Simulation summary

Calculations on a neutral aluminum vacancy (V_Al) in WZ AlAs (calculated in a cell of 36 atoms) with r2SCAN yield a mean radial shift ⟨Δr⟩ of the defect's first neighbours (negative if inward) of -0.045 Å and a maximum host-atom displacement of 0.070 Å.

Calculations on a neutral nickel vacancy (V_Ni) in monoclinic NiSbTe4 (P2/m, #10) (calculated in a cell of 24 atoms) with PBE yield a mean radial shift ⟨Δr⟩ of the defect's first neighbours (negative if inward) of 0.207 Å and a maximum host-atom displacement of 0.464 Å.

Calculations on a neutral antimony vacancy (V_Sb) in trigonal In2GaAs2Sb (P3m1, #156) (calculated in a cell of 24 atoms) with r2SCAN yield a mean radial shift ⟨Δr⟩ of the defect's first neighbours (negative if inward) of -0.265 Å and a maximum host-atom displacement of 0.501 Å.

Calculations on a neutral Se vacancy (site 5 of 6) in TiMoSSe3 (P3m1) (36-atom cell) with PBE+D3(BJ) yield a mean radial shift ⟨Δr⟩ of the defect's first neighbours (negative if inward) of 0.019 Å and a maximum host-atom displacement of 0.093 Å.

With r2SCAN, we obtain for a neutral nitrogen vacancy (V_N) in cubic Sc3AlN4 (P-43m, #215) (calculated in a cell of 32 atoms) a mean radial shift ⟨Δr⟩ of the defect's first neighbours (negative if inward) of 0.031 Å and a maximum host-atom displacement of 0.108 Å.

Calculations on a neutral sulfur-on-silver antisite (S_Ag) in rhombohedral AgCrS2 (R3m, #160) (biaxially strained by -2% in the (0001) plane, cell of 28 atoms) with PBEsol yield a mean radial shift ⟨Δr⟩ of the defect's first neighbours (negative if inward) of 0.097 Å and a maximum host-atom displacement of 0.832 Å.

With PBEsol, we obtain for a neutral zirconium vacancy (V_Zr) in hexagonal Zr3O (P6322, #182) (calculated in a cell of 24 atoms) a mean radial shift ⟨Δr⟩ of the defect's first neighbours (negative if inward) of 0.105 Å and a maximum host-atom displacement of 0.126 Å.

Calculations on a neutral zirconium vacancy (V_Zr) in tetragonal ZrO2 (calculated in a cell of 48 atoms) with PBEsol yield a mean radial shift ⟨Δr⟩ of the defect's first neighbours (negative if inward) of 0.087 Å and a maximum host-atom displacement of 0.191 Å.